LaPaTi2N4 (001) (Pmmn) by r2SCAN => γ_surf 0.96 J/m²
LaYO2F2 (01-12) (R3m) by r2SCAN => γ_surf 0.67 J/m²
NbAs (001) (I41md) by r2SCAN => γ_surf 2.12 J/m²
Ag3ScSb2S6 (R3), (11-26) surface by r²SCAN+rVV10 (remark: perhaps lowered by a distortion) => γ_surf 0.42 J/m²